Simulation summary

We ran MACE-MPA-0 (machine-learned potential) on VRhSb in F-43m and found that its volume is 18.8 Å³ per atom.